Simulation summary

We ran r2SCAN meta-GGA on As on Si's site at the C core of the basal 90° Shockley partial in SiC (space group P63mc) (4H polytype, Burgers vector 1/3⟨1-100⟩, line along ⟨11-20⟩, glide plane (0001), core structure: glide set, with the single-period reconstruction, one defect per 12.3 Å of line) and found that its shortest interatomic distance to As at the core in charge state +1 is 1.87 angstrom, its net atomic charge of As at the dislocation core from Löwdin population analysis, charge state +1 is 1.13 e, its separation between the most favourable binding site and the centre of the dislocation core in charge state +1 is 1.0 angstrom and its percentage excess in Voronoi volume, in the pristine core, at its preferred site in charge state +1 is 2.7 %.